Computed values

When NaCdMoF6 (P-31c) is calculated with r²SCAN+U, the cell volume per atom is 14 Å³ per atom.
We ran r²SCAN+rVV10 on Li6LaSb3 (R-3m) and found that its cell volume per atom is 21 Å³ per atom.
When chromium(III) oxychloride (Pmmn) (transition: Curie) is calculated with r²SCAN+U fit to orders, mean field, the MFA Curie temperature from a fit to different magnetic orderings is 131 K.
We ran r²SCAN+U on Ni2Fe3F10 (C2/m) and found that its magnetic moment is 0.5 μ_B/atom.